RPBE ΔSCF on r2SCAN+rVV10 geometries gives a C atom (in C12H9Co2O6; bonded to O and Co, and to Ru of the surface) of reacted dicobalt hexacarbonyl tert-butylacetylene (split into C12H9Co2O6 (on O and Ru) and H (on Ru)) on 0.25 ML O(hcp)/Ru(0001)-(2×2) (areal coverage of 0.57 per square nanometer) (remark: not checked against measurements; other products may be lower) a core-level C 1s binding-energy shift (relative to C bonded to O and Co in gaseous CCTBA, a mean over 6 such atoms, after adding the adsorbate-free surface's work function) of -2.40 eV.
detailed balance with unit sticking on RPBE//rev-vdW-DF2 predicts that Al(N(CH3)2)2Cl adsorbed on Al/Cu-terminated η2-CuAl(001) (axes b < c < a) (remark: the same calculation in rev-vdW-DF2 missed its lab check on binding energies) has a desorption rate constant at 200 °C, log10(k/s⁻¹) of 4.0, a desorption rate constant at 300 °C, log10(k/s⁻¹) of 6.8 and a desorption rate constant at 400 °C, log10(k/s⁻¹) of 8.7.
hybrid DFT (HSE06) gives the Y_Al–Y_Al complex in alpha-Al2O3 (#167) (most stable configuration of each charge state) (remark: not checked against measurements) a defect relaxation volume for q = 0 of 25.5 Å^3, a rate of change of formation energy with (001) in-plane biaxial tensile strain at charge 0 of -855 meV/%, a rate of change of the formation energy with uniaxial-stress tensile strain along [100], q = 0, lowest value over orientations of -314 meV/% and a strain derivative of the defect formation energy for uniaxial stress along [100] (tensile strain positive), charge state 0, maximum over defect orientations of -293 meV/%.
HISS gives La_Zr in monoclinic ZrO2 (overall spin moment 2 μB when the defect charge is +1, 1 μB when it is 0) (remark: the same atoms are lower as another defect; such values missed their lab check) an effective phonon energy ħΩ in charge state +1, along the +1/0 configuration coordinate of 38 meV, a Franck–Condon energy E_FC in final charge state 0, from the ground-state geometry of initial charge state +1 of 1.43 eV, a mean number of phonons emitted (Huang–Rhys factor) on relaxing in charge state 0 from the charge +1 geometry of 33, an effective phonon energy ħΩ in charge state 0, along the +1/0 configuration coordinate of 39 meV and a photoluminescence linewidth at 0 K for recombination of a conduction-band electron with the defect in charge state +1 of 0.62 eV.
r2SCAN+rVV10 predicts that the etch reaction BaF2(s) + PMe3(g) → BaF2(PMe3)(g) of BaF2(s) (Fm-3m) has an overall reaction energy per atom removed of 3.40 eV.
hybrid DFT (HSE06) gives polar orthorhombic (Pca21) ZrO2 with Ho on 12.5% of the cation sites and compensating vacancies on 3.12% of the O sites (stress-free, one quasi-random Zr28Ho4O62 cell, single domain, axis 1 the long one and 3 along the polarization as counted from fluorite) (remark: not checked against measurements; a more distorted form of the stress-free polar phase is lower) an elastic modulus C44 of 73 GPa, an elastic modulus C55 of 64 GPa and an elastic modulus C66 of 97 GPa.
r2SCAN on r2SCAN+rVV10 geometries gives a W atom (bonded to O and 4 Cl, and to N of the surface) of intact adsorbed WOCl4 on bare TiN(100) surface (areal coverage of 0.86 per square nanometer) a net Bader charge of the tungsten atom in the ground state of 2.12 e, a final-state partial charge on W from Bader analysis, including the charge of the core hole of 1.70 e and a ΔN_Bader of the adsorbate (core-hole state minus ground state, overestimates charge transfer) of 1.20.
HSE06-D3(BJ)//r2SCAN+rVV10 predicts that the etch reaction SnF4(s) + 3 HI(g) → SnFI3(g) + 3 HF(g) of SnF4(s) (I4/mmm) (remark: only r2SCAN+rVV10 has a lab check's verdict) has an overall reaction energy per atom removed of -0.63 eV.
HSE06 at r2SCAN's lattice gives Fe on Ga's site next to P on N's site in wurtzite GaN (P63mc) (charge -1, Cs symmetry) an average distance between the defect P atom and 3 neighboring Ga atoms of 2.198 Å.
HISS gives the Te_Si–O_i complex in Si (overall spin moment 1 μB when the defect charge is +1, 0 μB when it is 0) (remark: depends on the cell's size; such values missed their lab check) a Franck–Condon energy E_FC in final charge state +1, from the ground-state geometry of initial charge state 0 of 0.01 eV, a mean number of phonons emitted (Huang–Rhys factor) on relaxing in charge state +1 from the charge 0 geometry of 0.50, an effective phonon energy ħΩ in charge state +1, along the +1/0 configuration coordinate of 25 meV, a Franck–Condon energy E_FC in final charge state 0, from the ground-state geometry of initial charge state +1 of 0.01 eV, a mean number of phonons emitted (Huang–Rhys factor) on relaxing in charge state 0 from the charge +1 geometry of 0.48 and an effective phonon energy ħΩ in charge state 0, along the +1/0 configuration coordinate of 24 meV.
r2SCAN+rVV10//rev-vdW-DF2 predicts that the surface reaction Ni(CO)4_ads → Ni(CO)3_ads + CO_ads on Ni2Al3(10-11), Al termination (remark: the same calculation in rev-vdW-DF2 missed its lab check) has a reaction barrier measured from the adsorbed reactant of 0.19 eV and a transition-state energy relative to the gas-phase reactant of -2.27 eV.
PBEsol on r2SCAN geometries predicts that one impact of a neutral 5 eV O atom on rearranged form of amorphous SiO2 with F (incident along the normal, aimed at a point 0.1 Å from the highest Si atom, on a line that passes 0.89 Å from F 0.8 Å above the top and 0.10 Å from Si 0.4 Å below the top, slab at 0 K, at the moment of the greatest force on the projectile) (remark: not checked against measurements; one trajectory, not a mean; a learned potential made the glass) has a system potential energy measured from that of the unperturbed target and the free projectile of 1.34 eV.
rev-vdW-DF2 gives the reaction MoH2Cp2* + H* → MoHCp2* + H2* on Si-terminated Mo5Si3(110) (remark: this method puts whole depositions too far uphill) a surface reaction energy ΔE, each adsorbate in its own cell of 0.18 eV.
rev-vdW-DF2 on r2SCAN+rVV10 geometries predicts that the reaction Si-C + H2S → Si-SH + H-C of one molecule with one Si-C bond in amorphous SiOC (9 at.% C, no H, modeled as Si42C10O64) (single typical site, bond length 1.89 Å, target Si coordination: 2 O and 2 C, leaving C coordination: 4 Si, angles to the bond at C: 82°, 112°, 120°) (remark: the same calculation in r2SCAN+rVV10 missed its lab check on reaction energies; the glass is a bond-switching model) has an energy of the product minus that of the free molecule plus the empty glass of 1.54 eV.
r2SCAN+rVV10//rev-vdW-DF2 predicts that adsorbed SiH3SiHSiH3 on tetragonal WSi2(112) (Si termination, Si precoverage 9.6 nm⁻²) (cell cross-section 1.24 nm^2) (remark: the same calculation in rev-vdW-DF2 missed its lab check on clean surfaces; the surface itself rearranges) has an E_form using SiH4 gas and H2 gas as references of -1.22 eV and a change in adsorption energy relative to the clean surface (positive = weaker binding) of -0.07 eV.
rev-vdW-DF2 gives a single Fe adatom on monolayer MoSe2 (remark: the same calculation in r2SCAN+rVV10 missed its lab check on metal adatoms) an E_ads (vs. isolated atom, negative = bound) of -1.849 eV.
DFT-PBEsol predicts that scandium- and tungsten-codoped Hf0.5Zr0.5O2, space group Pbcn (No. 60), cation-site fractions 6.25% Sc and 3.12% W (zero pressure, one Zr15Hf14Sc2WO64 SQS) (remark: not checked against measurements) has a shortest lattice parameter of the pseudocubic cell of 4.930 Å, an intermediate edge length of the pseudocubic cell of 5.195 Å and a longest pseudocubic lattice constant of 5.695 Å.
DFT (r2SCAN) gives an In atom (bonded to 6 O; 3.86 Å from the defect) at an O vacancy holding one H (charge +1; as H on metal; the missing O was bonded to 1 In and 2 Ga; nearest metals Ga at 1.9 Å, Ga at 2.2 Å, In at 2.8 Å, In at 3.4 Å and In at 3.5 Å) in amorphous multicomponent oxide with In, Ga and Zn cations in a mole ratio of 3:1:1 (remark: not checked against measurements; a learned potential made the glass; without the cell's charged background, about 0.2 eV higher per unit of positive charge; with the core hole its sign may differ) an initial-state contribution to the In 1s binding energy shift from the average over In atoms in the defect-free film of -0.08 eV and an In 1s binding energy shift in the initial-state approximation, relative to the same atom without the defect of 0.12 eV.
r2SCAN+rVV10 gives a Co adatom on Mg(0001) (remark: this method missed its lab check on metal adatoms) an E_ads (vs. isolated atom, negative = bound) of -2.533 eV.
G0W0@ωB97X-D3(BJ)//ωB97X-D3(BJ) predicts that gaseous Rh(SiH3) (name: (silyl)rhodium) (remark: not checked against measurements) has an E_B of occupied level 7 (numbered from the HOMO, degenerate levels grouped) of 10.8 eV, an E_B of occupied level 8 (numbered from the HOMO, degenerate levels grouped) of 11.8 eV, an E_B of occupied level 9 (numbered from the HOMO, degenerate levels grouped) of 11.9 eV and an E_B of occupied level 10 (numbered from the HOMO, degenerate levels grouped) of 16.9 eV.
r2SCAN+rVV10 predicts that the reaction C2H2(g) → C2H2* (addition to dangling bonds; one C atom bonds to each site) at two top atoms that face each other across a trough (bare C and bare C) on otherwise hydrogen-terminated diamond(110) (periodic surface cell, 1.07 nm²) (remark: this method missed its lab check on barriers) has a surface reaction barrier from the adsorbed reactant, E_act of 0.44 eV, a ΔE_TS with reactants at infinite separation as reference of 0.18 eV, a reverse reaction barrier of 4.79 eV and an E_a,overall (largest energy increase from any state to a later one) of 0.44 eV.
B3LYP-D4/C-PCM predicts that the second transition state in the aqueous cleavage of the W-O bond of WO2(OH)-OWO2OH (a cluster model of WO3) by acetic acid (3 further explicit waters, etchant at 1 mol/L, a path on which the metal first binds the new group; at this point: H transfer) has an imaginary frequency magnitude of 306 cm⁻¹.
r2SCAN ΔSCF on r2SCAN+rVV10 geometries gives a surface O atom (bonded to 3 Hf, and to Ge of the adsorbate; 1.4 Å below the adsorbate-free surface's top heavy atom) beside reacted GeCl4 (split into Cl3Ge (on Hf and O) and Cl (on Hf)) on hydroxylated monoclinic HfO2(-111) surface (2.3 terminal OH/nm², 2.3 bridging OH/nm²) (areal coverage of 0.76 per square nanometer) (remark: its lab check passed, but had no case like this; other products may be lower) a binding energy E_b of the oxygen 1s level with respect to the vacuum level of the surface without adsorbates (calibrated to one measured line) of 535.73 eV, a binding energy offset of the oxygen 1s photoemission peak from the substrate's own peak of 0.52 eV, an O 1s XPS shift due to initial-state effects, measured from the substrate's own peak of 0.52 eV and a core-hole screening contribution to the O 1s BE shift relative to the substrate signal of 0.00 eV.
B3LYP-D4/C-PCM gives the third transition state in the aqueous cleavage of the Y-O bond of YF2(H2O)-OY(OH)2(H2O) (a cluster model of Y2O3) by H2O2 (keeping its O-O bond) (3 further explicit waters, etchant at 1 mol/L, a path on which the metal first binds the new group; at this point: H transfer) an Y–O_LG distance (LG: leaving group) of 2.321 Å and an imaginary frequency magnitude of 676 cm⁻¹.